Computed values

| formula | system | method | remark | product-state Cl-Mg distance between the atoms intended to bond [Å] |
|---|---|---|---|---|
| (110) surface of MgF2 | ligand transfer F* + SiCl(CH3)3 → Cl* + SiF(CH3)3, which hands Cl to a top Mg atom (originally bonded to 5 F), periodic surface cell, 1.58 nm² in area | r2SCAN+rVV10 | the ligand ends on another atom | 3.81 |